Calculated properties

compound  space group  system  method  result
SrNb₂O₄ (strontium niobium oxide)  Pbcm  -  r2SCAN+rVV10  shear modulus 82 GPa; Young's modulus 212 GPa
InSiS₃  P3̄1m  -  MPB, on r2SCAN with the gap of HSE06  least pitch of two waveguides at 1310 nm 1292 nm
B2 ScCd  Pm-3m  -  r2SCAN  resistivity at 300 K 18 μΩ cm
Cr-Re compound Cr₈Re  I4/mmm  (100) facet  r2SCAN  surface energy 2.4 J/m2
Bi4Fe3ScO12  C2  -  r2SCAN  bulk modulus 112 GPa
Mn2CoAl  F-43m  -  r2SCAN  transmittance of daylight through a film 200 nm thick 0.00 %; plasmonic quality −ε1/ε2 at 555 nm 0.00; reflectance at 555 nm 52 %; contrast of the reflectance between polarisations at 555 nm 0 points
TlFeMo2O8  P-3m1  (0001) surface  r2SCAN  ionization potential 7.0 eV
TiTc  Pm-3m  (221) surface  r2SCAN  work function 4.0 eV
Ba₂In₂Se₅ (barium indium selenide)  Pbca  -  r2SCAN+rVV10  density-of-states mass of the electrons 0.28 mₑ; density-of-states mass of the holes 1.18 mₑ; electrons' least distance to the next band, among the states near their edge 0.32 eV; electron mass in the lightest direction 0.27 mₑ; electron mass in the heaviest direction 0.34 mₑ; distance from the electrons' edge to the other spin's 0.00 eV
Er-Ni-Al compound ErNi₃Al₉  R32  (011̄2) facet, nonmagnetic calculation  r2SCAN  work function 4.1 eV
Ba-Ni-Cu compound Ba₂Ni₂Cu  R3̄m  -  r2SCAN+rVV10  density 5.46 g/cm³; energy above competing phases 3 meV/atom; cohesive energy 3.68 eV/atom; states at Fermi level 0.63 per eV per atom
Cu2MoO5  C2/m  -  HSE06  highest vibration at Γ, without the longitudinal shift, in HSE06 982 cm⁻¹; scattering efficiency of the strongest Raman line above 50 cm⁻¹ in HSE06 457.8 10⁻⁹ per cm and steradian; scattering efficiency of all the Raman lines above 50 cm⁻¹, longitudinal ones aside, in HSE06 1246.7 10⁻⁹ per cm and steradian; share of the strongest Raman line in the spectrum's area, in HSE06 37 %; frequency of the strongest Raman line in HSE06 975 cm⁻¹